{"formula": "Nb3V", "sg": "Cmcm", "xc": "PBEsol", "B0 [GPa]": 183}